DFT-r2SCAN gives CaIn2Ga (P4/mmm, tetragonal) a resistivity times mean free path along worst axis of 10.8 ×10⁻¹⁶ Ω m². DFT-r2SCAN gives TiFe4Si2 (P4_2/mnm, tetragonal) a resistivity times mean free path along worst axis of 26.5 ×10⁻¹⁶ Ω m² and a spin polarisation of current of 35 %.